Computed values

14H-PbI2, 2D form, thickness of 2 layers / TASK / electron affinity (EA) 2.8 eV
BaMg2O3 (space group Immm), (100) surface, 7.1 Å film / HISS / electron affinity (EA) 1.4 eV
Na3GaI4(100) surface (space group I4/mmm), t_film = 16.0 Å / WC / electron affinity (EA) 2.4 eV
BaSiF6(110) surface (space group Fm-3m), t_film = 6.0 Å / HSE12+SOC / electron affinity (EA) 1.9 eV
scheelite-type CsTcO4(001) surface (space group I41/a), t_film = 7.0 Å / HLE16 / electron affinity (EA) 5.4 eV
Sn2Ge3SeTe4(11-20) surface (space group R3m), t_film = 6.5 Å / HSE06 (remark: doubtful: the cell's symmetry or starting geometry may have kept it from a lower structure) / electron affinity (EA) 4.1 eV
TiTaO4(010) surface (space group P2/c), t_film = 11.3 Å / r2SCAN / electron affinity (EA) 4.1 eV
Ga2AsSb(100) surface (space group Pmn21), t_film = 10.4 Å / HSE06 / electron affinity (EA) 3.9 eV
SnSSe, 2D form / rSCAN / electron affinity (EA) 5.2 eV
Mg2Cd3STe4(11-20) surface (space group R3m), t_film = 8.9 Å / LDA / electron affinity (EA) 4.0 eV
YAgSSe(0001) surface (space group R-3m), t_film = 10.9 Å / MS1 / electron affinity (EA) 4.3 eV
RbAlSbH(11-20) surface (space group R3m), t_film = 8.7 Å / sX-LDA / electron affinity (EA) 2.6 eV